Calculated properties

Compound, Space group, System, Functional, Remark, Result
"Y,Nb-codoped polar orthorhombic ZrO2 (Pca2₁) with 6.25% Y and 6.25% Nb on the cation sites", -, "+2% biaxially strained (001) film, disorder represented by a single Zr28Y2Nb2O64 SQS, concerted polarization flip via Pbcm as the oxygens pass between cations from one side of their plane to the other", HSE06 on r2SCAN+rVV10 geometries, -, computed energy band gap (at the transition state) 4.44 eV
bilayer of H-WSTe (Te-W-S from the bottom) on H-WSTe (S-W-Te from the bottom) in AbA BaB stacking, -, "site letters run upward through the stack, cations lowercase and anions uppercase", r2SCAN+rVV10, not checked against measurements, spacing of the atomic planes bounding the van der Waals gap 3.619 Å; interlayer shear phonon frequency with the layers treated as rigid 16.6 cm-1; out-of-plane rigid-layer mode frequency 24.6 cm-1
β-gallium oxide, -, "complex formed by a N dopant on an O site and a vacancy on the Ga sublattice, CN(Ga site) = 4 O at 1.84 Å on average, CN(O site) = 3 Ga at 1.91 Å on average, total moment 1 μ_B in the +3 charge state and 0 μ_B in the +2 charge state, using the metastable structure of the +2 charge state", DD-r2SCAN, "one charge is never the lowest (negative U); the same atoms are lower as another defect; it has rearranged away from the named sites; the host also self-traps holes; such barriers missed their lab check, and real ones can be far lower", "classical hole capture barrier at charge +2 from the configuration coordinate diagram 0.06 eV; ΔEb for h⁺ capture (Marcus), initial charge state +2 0.03 eV"
Sc-Al compound ScAl, No. 221, "Co dissolved, chemical potentials bounded by the elemental phases or spontaneous vacancy formation, competing compounds not considered", RPBE on r2SCAN geometries, the same calculation in r2SCAN missed its lab check; this route is in doubt, "equilibrium activation energy Q for diffusion via Al vacancies in the Sc-rich limit, measured from its lowest-energy site 2.65 eV; activation energy for Al-vacancy-mediated diffusion at equilibrium under Al-rich conditions, referenced to the most stable site 3.78 eV"